DFT results

## ordered Mg0.5Zn0.5Se0.5Te0.5 (#9)
r2SCAN results
CBM effective mass: 0.17 m₀

## Na2CdSe2 (#156)
PBEsol results
K0: 29 GPa